freestanding HfO2 membrane with (100) faces and 6 cation layers, derived from the monoclinic P21/c polymorph, with 1 NH3 taken up on each face per 27 Å² cell by HSE06 on r²SCAN+rVV10 geometries (remark: not checked against measurements) => surface energy γ (mean of both faces, relative to the crystal and free NH3 at 0 K) 0.96 J m⁻², E_form from bulk monoclinic P21/c and free molecular NH3 at 0 K 272.5 meV per cation, adsorption energy per NH3 relative to the bare film (negative if favorable) -1.458 eV